trigonal TaSi2 (space group P3212), Sc(Ta), sublattice concentration 1/9
functional: DFT (PBEsol)
near-Fermi-level density of states (DOS, window half-width ≈ 0.4 eV): 0.276 states/eV per atom

Ba3Au (space group R-3m)
functional: r2SCAN+D4+SOC
cell volume per atom: 54.2 A^3/atom

VPtSe4, 2D sheet
functional: hybrid DFT (HSE06)
remark: doubtful
conduction band minimum below the vacuum level: 4.54 eV

LiScPdSn (space group F-43m), neutral Sc-on-Li antisite, 32-atom cell, from the pure elements
functional: DFT (PBEsol)
remark: doubtful
E_f: 1.46 eV

Zr3Ti3SiAs2 (space group P-62m), (10-10) surface, 6.0 Å film
functional: hybrid DFT (HSE06)
work function Φ: 3.48 eV

SrPdAl3 (space group I4mm), (100) surface, 13.0 Å film
functional: hybrid DFT (HSE06)
remark: doubtful: it includes the strain energy of another functional's geometry
surface energy: 1.07 J/m2

hexagonal CaAlAsO (space group P63mc), neutral V(O), 32-atom cell, μ_i = μ_i(pure element)
functional: DFT (r2SCAN)
E_f: 6.01 eV

monoclinic TiPt4Pd3Si8 (space group Pm), Ru(Pt) (site 3 of 4), sublattice concentration 1/8
functional: DFT (r2SCAN)
a-axis length: 5.560 Å
b-axis lattice constant: 3.488 Å
c: 12.37 Å
mean dopant-site bond length (CN = 10): 2.667 Å
lattice volume change on a per-atom basis: -0.683 %